Simulation summary

[DFT-r2SCAN] NiPt (Pmmn): L* = 87, CIELAB red-green coordinate a* = 0.00, b* coordinate in CIELAB colour space = 3, metric chroma C*_ab = 3
[r2SCAN+rVV10] C17H10F4N2 (P-1, No. 2): electron band mass = 9.60 m0